Computed values

With r2SCAN on HSE06 geometries, we obtain for In on Hf's site next to Zr on Hf's site in monoclinic HfO2 in P21/c (charge +1, spin 1, about C1 symmetry, nucleus: Zr with 7 O at 2.04 to 2.22 Å, part of the defect, 2.15 Å from the atom with the most spin) (remark: the isotropic part lacks core polarization; in a test radical the isotropic part was over 25% off the all-electron value) a b(⁹¹Zr) (axial hf coupling, A∥ = a + 2b) of -0.27 MHz.
With GGA-PBEsol, we obtain for C at the bcc W Σ17 (530)[001] symmetric tilt grain boundary (one solute atom per 0.88 nm²) (remark: only its sign in r2SCAN was checked against measurements) a Rice-Wang change in work of separation per solute atom, solute at its most stable site on either fracture surface (negative if embrittling) of -0.57 eV.